DFT results

At the DFT-r2SCAN level, Al at the Σ3 (112)[1-10] symmetric tilt grain boundary in fcc Cu (substituting for Cu 3.2 Å from the boundary plane, one solute atom per 0.63 nm²) (remark: this method missed its lab check) shows a segregation energy from a substitutional site in bulk Cu (negative if bound) of -0.02 eV.